rev-vdW-DF2 gives acetylacetone (enol) adsorbed on Pt(111), with a quarter layer of O in fcc hollows (2×2) (coverage 0.94 per nm², intact) (remark: a bond of the surface opens) a min. d(C–O), adsorbate C to surface O of 1.36 Å.